With scalar-relativistic r2SCAN, we obtain for the isolated neutral F–Zr diatomic system (most stable electronic state found) a splitting between the two lowest-energy electron configurations found (R = 0.5 Å) of 0.60 eV, a splitting between the two lowest-energy electron configurations found (R = 0.7 Å) of 0.01 eV, a splitting between the two lowest-energy electron configurations found (R = 0.8 Å) of 0.76 eV, a splitting between the two lowest-energy electron configurations found (R = 0.9 Å) of 0.80 eV, a splitting between the two lowest-energy electron configurations found (R = 1 Å) of 0.75 eV and a splitting between the two lowest-energy electron configurations found (R = 1.1 Å) of 0.35 eV. Calculations on SiCl4 adsorbed on bare NiSi(010), in the setting Pnma, whose b is the shortest axis (coverage 0.89 per nm², intact) with r2SCAN+rVV10 (remark: the thin slab distorts; the surface is metastable, as it has a lower form; at best metastable, as a reacted form is lower in r2SCAN+rVV10) yield a net atoms-in-molecules (Bader) charge on the adsorbate of -1.06 e and a change in surface work function due to the adsorbate of 0.18 eV. With PBEsol at r2SCAN's lattice, we obtain for the H_{i}-O_{i} associate in c-indium sesquioxide (C1 geometry, q = +1) a length of the shortest H–O bond at the defect center in a supercell of 80 lattice sites with single-k-point sampling of 1.066 angstrom, a r(H···O) (defect H to nearest acceptor it faces, 80-site cell, 1×1×1 k-mesh) of 1.388 angstrom and an oxygen–hydrogen bond length (2nd smallest at the defect) from a single-k-point calculation on a 80-site supercell of 1.388 angstrom. Calculations on an O atom (bonded to 2 In and 1 Ga; 3.59 Å from the defect) at an O vacancy (charge +2; the missing O was bonded to 2 In and 1 Ga; nearest metals In at 2.1 Å, In at 2.7 Å, Ga at 3.0 Å, Ga at 3.1 Å and Ga at 3.2 Å) in amorphous In-Ga oxide (In:Ga = 1:1) with LAK on r2SCAN geometries (remark: such values missed their lab check; a learned potential made the glass; includes a lasting rearrangement of the glass) yield an oxygen-17 quadrupolar coupling C_Q of 5.52 MHz. Calculations on Si-terminated TiSi(210) (lattice constants b < c < a) with adsorbed CH3CH2CH2CH3 with r2SCAN+rVV10//rev-vdW-DF2 (remark: the same calculation in rev-vdW-DF2 missed its lab check on binding energies) yield a harmonic free energy of adsorption at 10 Pa and 200 °C of 0.64 eV, a harmonic free energy of adsorption at 10 Pa and 300 °C of 0.87 eV and a harmonic free energy of adsorption at 10 Pa and 400 °C of 1.10 eV. With PBEsol, we obtain for Zn-Hf co-doped wurtzite AlN with 8.33% Zn and 8.33% Hf on the cation sites ((0001) film, +3% epitaxial strain, one Al40Zn4Hf4N48 SQS supercell) (remark: the same calculation in r2SCAN+rVV10 missed its lab check) an ordinary component of the high-frequency dielectric tensor, E ⊥ c of 5.10 and an electronic contribution-only relative permittivity ε∞,33, 3 ∥ c of 5.42. With LAK + Boltzmann transport with a constant mean free path, we obtain for the silver molybdenum telluride AgMo6Te6 (C2/m) (structure optimized with r2SCAN, axes chosen so that a > c > b) (remark: not checked against measurements; without dispersion, so weakly bound layers or chains may lie too far apart) a transverse ordinary magnetoresistance Δρ/ρ0 (three-axis mean, B × mean free path = 100 T·nm) of 0.53 %, a transverse ordinary magnetoresistance Δρ/ρ0 (three-axis mean, B × mean free path = 1000 T·nm) of 25 %, an orbital magnetoresistance with field parallel to current (average of three axes, B times mean free path = 100 T nm) of 0.30 % and an orbital magnetoresistance with field parallel to current (average of three axes, B times mean free path = 1000 T nm) of 12 %. Calculations on the noncentrosymmetric orthorhombic Pca2₁ polymorph of HfO2 ((001) film, +2% biaxial strain, homogeneous switching via Pbcm with O crossing the cation planes) with r2SCAN+rVV10 (remark: this method missed its lab check; real films switch at far lower fields) yield an intrinsic coercive field for forward switching, from the steepest slope of the energy path of 16.7 MV/cm and an intrinsic coercive field for backward switching, from the steepest slope of the energy path of 16.7 MV/cm. With r2SCAN-D4//ωB97X-D3(BJ), we obtain for the gas-phase dissociation Ti(NMe2)3 → Ti(NMe2)2 + NMe2 (remark: not checked against measurements) a bond cleavage energy at 0 K of 3.41 eV. With r2SCAN, we obtain for amorphous indium gallium zinc oxide (In:Ga:Zn = 3:1:2 in atomic ratio) with interstitial hydrogen (charge state +1, OH group bound to Ga (1.88 Å) and In (2.24 Å) through O, H···O distance to the next O 1.51 Å) (remark: a learned potential made the glass; this method's wavenumbers just missed their lab check) a ν_O-H (harmonic) of 2542 cm⁻¹, a R_O-H of 1.025 angstrom and a QTAIM charge of H of 0.62 e. Calculations on a C atom (in C3H10HfNO2; bonded to 3 H and C) of the adsorbed product of the step O-Hf(NEtMe)2(OH)* + H2O → O-Hf(NEtMe)(OH)2* + HNEtMe (earlier: Hf(NEtMe)4 binds at O-H and loses NEtMe as HNEtMe, then H2O replaces the grafted group's NEtMe with OH, releasing HNEtMe) on (101)-oriented α-cristobalite SiO2 with a single-silanol surface concentration of 4.9 × 10¹⁴ cm⁻² (0.61 nm⁻² coverage) with PBEsol ΔSCF on r2SCAN+rVV10 geometries (remark: its lab check passed, but had no case like this; the product may have lower forms) yield an EB(C 1s) (adsorbate-free surface E_vac = 0, calibrated to one experimental line) of 290.32 eV. Calculations on selenium on a tellurium site at a coherent twin boundary (CTB) on (111) in cadmium(II) telluride (CdTe) (F-43m) (ortho-twin, in the 0 charge state) with PBEsol on r2SCAN geometries (remark: not checked against measurements) yield an E_seg at the site nearest the fault plane, negative for binding of -0.002 eV. Calculations on the isolated neutral Tc–Te diatomic system (lowest potential curve found, separated-atom asymptote set to zero) with scalar-relativistic LDA (remark: not checked against measurements) yield a potential energy of interaction with the atoms 0.8 Å apart of 621.2 eV, a potential energy of interaction with the atoms 0.9 Å apart of 390.7 eV, a potential energy of interaction with the atoms 1 Å apart of 253.3 eV, a potential energy of interaction with the atoms 1.1 Å apart of 165.9 eV, a potential energy of interaction with the atoms 1.2 Å apart of 108.6 eV and a potential energy of interaction with the atoms 1.3 Å apart of 70.56 eV. With r2SCAN+rVV10, we obtain for the reaction Hf(OiPr)4 → C12H27HfO4* + H* (by C-H scission, with the H going to the surface's N; Hf(OiPr)4 = tetraisopropoxohafnium) on bare TiN(100) (1.78 nm² cell) a H–N separation at the saddle point for the bond that forms of 1.22 angstrom, a dTS(C–H) of the bond cleaved in the reaction of 1.55 angstrom and a lower bound on the imaginary frequency of the transition state of 1058 cm⁻¹. With HSE06, we obtain for the B_{Si}-Mn_{i} associate in diamond cubic elemental silicon (charge-state-specific ground-state geometry) a minimum principal component of the elastic dipole tensor for q = 0 (positive = expansive) of -8.0 eV, a middle principal value of the elastic dipole tensor Pij at q = 0 (positive = expands the crystal) of -6.0 eV and a P1 in the 0 charge state (elastic dipole principal values ordered P1 ≥ P2 ≥ P3, positive for dilatation of the crystal) of -4.8 eV. With r2SCAN on r2SCAN+rVV10 geometries, we obtain for a surface N atom (bonded to 2 H, and to C of the adsorbate; donating an H bond to N; 0.8 Å above the adsorbate-free surface's top heavy atom) beside reacted CO (turned into CH2NO (with NH2 from the slab, on Si)) on β-Si3N4(0001) with 6.0 NH2 and 6.0 NH per nm² (coverage 0.67 per nm²) (remark: other products may be lower) an atoms-in-molecules (AIM) charge on N in the ground state of -1.33 e and a Bader charge on N in the core-hole state, including the charge of the hole of -1.34 e. Calculations on Ge in place of one Ir atom in the top plane of the Ir(100) surface with rev-vdW-DF2 (remark: the real surface reconstructs, unlike this one) yield a height h of Ge above the top atoms of the bare surface of 0.24 angstrom, an off-site displacement of Ge of 0.24 angstrom, a shortest Ge–Ir distance of 2.77 angstrom, an AIM atomic charge q_Ge of 0.45 e and a maximum relaxation distance of any host atom of 0.03 angstrom. With r2SCAN on r2SCAN+rVV10 geometries, we obtain for a Si atom (in C3H7ClSi; bonded to C and Cl, and to O and Ru of the surface) of reacted Si(nPr)Cl3 (split into C3H7ClSi (on O and Ru) and 2 × Cl (on Ru)) on Ru(0001), with a quarter layer of O in hcp hollows (2×2) (coverage 0.99 per nm²) (remark: other products may be lower) an atoms-in-molecules (AIM) charge on Si in the ground state of 2.24 e, a Bader charge on Si in the core-hole state, including the charge of the hole of 1.50 e and an increase in the adsorbate's Bader electron population with the core hole (an overestimate of the charge transfer) of 1.20. With DD-r2SCAN, we obtain for the H_{i}-O_{i} associate in A-type lanthanum(III) oxide (charge-state-specific ground-state geometry) (remark: the same atoms are lower as another defect; the pair may not be bound; not checked against measurements) a relaxation volume (charge state +2, electron reservoir at the VBM) of 22.9 Å3 and a relaxation volume in charge state +2 with the Fermi level at the conduction band minimum of 23.9 Å3. Calculations on YPd2O4 (I41/a) (r2SCAN structure) with r2SCAN + SOC yield an a-axis ρ₀λ figure of merit in the constant-mean-free-path approximation of 19.0 ×10⁻¹⁶ Ω m², a product of bulk resistivity and electron mean free path for current along c, with constant mean free path of 1240 ×10⁻¹⁶ Ω m² and a ρλ product (constant mean free path, from the direction-averaged conductivity) of 28.3 ×10⁻¹⁶ Ω m². Calculations on an MFM capacitor of tetragonal (P4mm) KNbO3 (001) with its Co-terminated CoAl(001) top and bottom electrodes shorted (17 cation-containing layers, NbO2 facing the electrodes, CoAl of CsCl type strained into registry with the film, atomically abrupt, monodomain) with HSE06 band edges on the r2SCAN+rVV10 line-up (remark: this method missed its lab check; sensitive to the k-mesh; carriers spilled into the film in r2SCAN+rVV10, so barriers and fields reflect a pinned band edge, not the interface) yield an EC − EF at the interface that the polarisation points away from of 0.71 eV, an electron Schottky barrier height with polarization pointing toward the interface of -0.12 eV, a Φp (P pointing away from the interface) of 2.20 eV and a hole barrier height for polarization directed toward the interface of 3.02 eV. Calculations on a Ta_{W} center in tungstenite (tungsten disulphide) (P6_3/mmc) (2H polytype, at the measured lattice, charge -1, atom: S with 2 W at 2.41 Å and 1 Ta at 2.44 Å, 2.4 Å from the defect) with HSE06 ΔSCF on r2SCAN geometries (remark: such values missed their lab check, which had only other elements) yield a ΔBE(S 2p) vs. defect-free bulk of -0.75 eV. Calculations on Al5W (P6322) (0.2 at.% excess W) with PBEsol + transition-state theory with r2SCAN vibrations (remark: the same calculation in r2SCAN missed its lab check on diffusion in compounds; a lower path may exist) yield an Ea of the formula-unit net-transport diffusivity (not tracer) at 300 °C, ∥ c of 3.16 eV, a log10 of the mass-transport (not tracer) diffusion coefficient of whole formula units in cm²/s at 100 °C along the c axis of -45.5, a log10 of the mass-transport (not tracer) diffusion coefficient of whole formula units in cm²/s at 300 °C along the c axis of -30.6 and a log10 of the mass-transport (not tracer) diffusion coefficient of whole formula units in cm²/s at 400 °C along the c axis of -26.4. Calculations on Cl⁺ elimination from GeHCl⁺ in vacuum to yield GeH with ωB97M-V//ωB97X-D3(BJ) (remark: not checked against measurements) yield a dissociation energy at 0 K of 7.65 eV.